body-centered cubic Ag₃PO₄ by r2SCAN+rVV10 → density 6.49 g/cm³, energy above competing phases 10 meV/atom, cohesive energy 4.30 eV/atom; vs experiment: density = 6.37 g/cm³ (cubic, 298 K)
CuHg₂AlS₄ (No. 82) by r2SCAN → density 5.90 g/cm³, energy above competing phases 16 meV/atom, cohesive energy 3.12 eV/atom
BaInSb (No. 62) by r2SCAN+rVV10 → density 5.73 g/cm³, energy above competing phases 0 meV/atom, cohesive energy 3.47 eV/atom, states at Fermi level 0.08 per eV per atom
Y3Pd7As4 (C2/m) by r2SCAN → density 8.75 g/cm³, energy above competing phases -17 meV/atom, cohesive energy 4.74 eV/atom, states at Fermi level 0.52 per eV per atom
Ag₂SiTe₃ (No. 36) by r2SCAN+rVV10 → density 5.80 g/cm³, energy above competing phases 22 meV/atom, cohesive energy 3.17 eV/atom
Sb₂Se₂S (No. 166) by r2SCAN+rVV10 → density 5.50 g/cm³, cohesive energy 3.09 eV/atom
Cu₂CdSnTe₂S₂ (No. 5) by r2SCAN+rVV10 → density 5.62 g/cm³, energy above competing phases 36 meV/atom, cohesive energy 3.39 eV/atom
AlAs by r2SCAN+rVV10 → density 3.72 g/cm³, energy above competing phases -608 meV/atom, cohesive energy 4.01 eV/atom; vs experiment: density = 3.76 g/cm³ (zincblende, calculated from lattice parameter), cohesive energy = 774 kJ/mol (zincblende, 298 K, atomization enthalpy from thermochemical data)
Tb2TeSe2 (Immm) by r2SCAN+rVV10 → density 6.27 g/cm³, energy above competing phases 20 meV/atom
V₂Ga₅ (No. 127) by r2SCAN+rVV10 → density 7.00 g/cm³, cohesive energy 3.89 eV/atom, states at Fermi level 0.194 per eV per atom
K₃TaTe₂Se₂ (No. 42) by r2SCAN+rVV10 → density 4.20 g/cm³, energy above competing phases 3 meV/atom, cohesive energy 3.81 eV/atom
AgTaWO6 (R3) by r2SCAN+rVV10 → density 8.24 g/cm³, energy above competing phases 28 meV/atom, cohesive energy 6.36 eV/atom